First-principles data

## BiSbIBr<sub>5</sub>, two-dimensional structure
PBE results
formation enthalpy: -0.77 eV per atom

## HfTiSi<sub>4</sub> (space group F222)
PET-OMat-S (machine-learned potential) results
formation enthalpy: -0.48 eV per atom

## lithium tetraselenophosphate (Li<sub>3</sub>PSe<sub>4</sub>) (space group I-42m)
RPBE+D3 results
remark: doubtful: it includes the strain energy of another functional's geometry
formation enthalpy: -0.80 eV per atom

## Zn2Hg2S3Se (space group Pmm2)
PBE results
formation enthalpy: -0.44 eV per atom

## scandium aluminate (ScAlO<sub>3</sub>) (space group R-3c)
SevenNet-l3i5 (machine-learned potential) results
formation enthalpy: -3.17 eV per atom

## SrAl2S4 (space group Cccm)
PBE+D3(BJ) results
remark: doubtful: it includes the strain energy of another functional's geometry
formation enthalpy: -1.57 eV per atom

## KNi<sub>2</sub>In<sub>9</sub> (space group P6/mmm)
LDA results
formation enthalpy: -0.16 eV per atom

## AlIn<sub>5</sub>As<sub>6</sub> (space group Cm)
PBEsol results
formation enthalpy: -0.23 eV per atom

## Zr<sub>2</sub>AlP (space group Pmn2<sub>1</sub>)
PET-MAD-S 1.6 (machine-learned potential) results
formation enthalpy: -1.00 eV per atom

## HfZr<sub>4</sub>N<sub>5</sub> (space group R-3m)
PET-MAD-S 1.6 (machine-learned potential) results
formation enthalpy: -1.97 eV per atom

## TaTi<sub>5</sub>C<sub>4</sub>Si<sub>2</sub> (space group P3m1)
RPBE results
remark: doubtful: it includes the strain energy of another functional's geometry
formation enthalpy: -0.83 eV per atom

## ZnLa<sub>2</sub>P<sub>2</sub>Te (space group P-6m2)
PBE results
formation enthalpy: -1.05 eV per atom